{"compound": "B31 rhodium silicide", "method": "RPBE", "remark": "not checked against measurements", "electron-phonon coupling constant λ": 0.312, "electron–phonon transport coupling parameter λtr for current along a": 0.363, "λtr along the b axis": 0.297, "λtr,c": 0.351, "ω_log [meV]": 14.3}
{"compound": "the aqueous cleavage of the Si-Si bond of Si(SiH3)(OH)2-SiH3 (a cluster model of silicon) by water (helped by NH3)", "system": "3 further explicit waters, etchant at 1 mol/L, associative path", "method": "ωB97M-V/SMD//B3LYP-D4", "remark": "this method missed its lab check", "Gibbs free energy of the reactant complex relative to the separated reactants at 25 °C [kJ/mol]": 15.7, "Gibbs energy of activation for TS1 measured from the separated reactants (Si-O formation and H transfer, 25 °C) [kJ/mol]": 51.8, "ΔG of the adduct intermediate with respect to the separate reactants at 25 °C [kJ/mol]": 42.5, "product-complex free energy at 25 °C, referenced to the free reactants [kJ/mol]": -88.7}